First-principles data

Q: What does DFT (PBEsol) give for S substituting for Co at the Σ5 (310)[001] symmetric tilt grain boundary in fluorite CoSi2 (GB solute coverage = 1.12 atoms nm⁻²) (remark: not checked against measurements; a lower structure may exist; a lower, rearranged form isn't counted)?
A: The E$_{seg}$ at the most stable site vs. the same site type in bulk CoSi$_2$ (negative if bound) is -0.41 eV.